{"formula": "NH2-functionalized α-cristobalite SiO2(101) with 4.9 groups/nm²", "case": "reaction N-H* + Zr(NMe2)4 → N-Zr(NMe2)3* + HNMe2 (first ligand exchange), surface cell area 1.63 nm²", "xc": "r2SCAN+rVV10", "remark": "the surface is metastable, as it has a lower form", "d(H–N) at the TS (bond formed) [Å]": 1.35, "d(Zr–N) at the TS (bond formed) [Å]": 2.40, "d(N–H) at the TS (bond cleaved) [Å]": 1.25, "d(Zr–N) at the TS (bond cleaved) [Å]": 2.28, "minimum possible magnitude of the imaginary frequency at the saddle point [1/cm]": 1037}